Calculated properties

| formula | symmetry | theory | volume [Å³ per atom] |
|---|---|---|---|
| InMgPdZr | F-43m | WC | 19 |